Within r²SCAN+U, ZrV2O6 (C2/m) is found to have a V/N of 10.8 A^3/atom.
Fe3N2S (Imm2, no. 44) was studied in DFT-r2SCAN, where its total magnetic moment per atom equals 0.00 μ_B/atom.
Within r²SCAN+rVV10, Ti3CTe (P4/nmm, no. 129) is found to have a formation energy from the elements of -0.52 eV atom⁻¹.
Within DFT-r2SCAN, the (001) Pd5Ni2Sb surface (I4/mmm, no. 139) is found to have an electron work function of 4.56 eV.